crystal, symmetry, system, method, remark, result
In3GaSe2S2, "R3m, rhombohedral", (0001)-plane biaxial strain: +3%, PBE+D3(BJ), -, a 3.997 Å; lattice parameter c 47.47 Å; crystallographic density D_x 4.825 g/cm3; average nearest-neighbor distance 2.583 Å; min. Ga–1NN distance 2.477 Å; largest Ga–ligand distance in the first coordination shell 2.633 Å
Ag2YInSe4, "I-4, tetragonal", -, DFT-LDA, without LO-TO splitting, maximum zone-center phonon frequency (no LO-TO splitting) 224 cm⁻¹
HfVNb2N4, "P2/m, monoclinic", "+1.6% (100) biaxial strain, out-of-plane dimension fixed", DFT (PBE), -, electronic density of states near the Fermi level (within about 0.2 eV) 0.567 states/eV per atom; strain energy 10.66 meV/atom; average in-plane stress (tensile positive) 9.709 GPa
Pb6C5Ge, "P3m1, trigonal", -, r2SCAN+rVV10, -, electronic density of states near the Fermi level (within about 0.4 eV) 0.206 states/eV per atom
Hg2AuBi, F-43m, -, r2SCAN meta-GGA, -, a 7.277 Å; crystallographic density D_x 13.91 g/cm3; average nearest-neighbor distance 3.151 Å
Sr2TiPbO6, "P4/mmm, tetragonal", -, HSE06 hybrid DFT, -, calculated VBM–CBM gap 1.3 eV
ordered Sc0.5Al0.5N, "P4/mmm, tetragonal", "+2% (001) biaxial strain, out-of-plane dimension fixed", GW (G0W0@PBE), -, calculated VBM–CBM gap 1.8 eV
Zn3S2Te, "P3m1, trigonal", (0001)-plane biaxial strain: +1%, PET-OMAD-S (machine-learned potential), -, atomic volume 22 Å³ per atom
W4GaS8, "F-43m, cubic", (001)-plane biaxial strain: +0.75%, vdW-DF2, "doubtful: the average over energy may be far from the value at the Fermi level itself, and can even change the other way", electronic density of states near the Fermi level (within about 0.4 eV) 0.378 states/eV per atom
Sr3Hf2SnO9, "P-3m1, trigonal", (0001)-plane biaxial strain: +0.8%, DFT (PBEsol), -, electron effective mass m* 0.37 m0
W2C, "Pbcn, orthorhombic", -, PET-OMAD-S (machine-learned potential), -, atomic volume 12 Å³ per atom
Ba2SrO3, P-3m1, at 2 GPa, DFT (PBEsol), -, atomic volume 19 Å³ per atom